PdIrCo3 (P2/m, no. 10) by RPBE (remark: doubtful: it includes the strain energy of another functional's geometry) -> mixing energy relative to Ir2Co3 and Pd2Co3 in the R-3m structure 29.27 meV/atom